First-principles data

When Pb3MgSe4 in P4/mmm, tetragonal is calculated with HISS, the average electron effective mass is 0.15 m_e.
When Ag2Zn2AlGaTe6 in P1 is calculated with r²SCAN, the average electron effective mass is 0.12 m_e.
When Ga5P3Se3 in Pmm2, orthorhombic is calculated with GGA-PBEsol, the average electron effective mass is 0.20 m_e.
We ran HSE on BaCdSn2Se4 in C2/m, monoclinic (remark: doubtful) and found that its average electron effective mass is 0.24 m_e.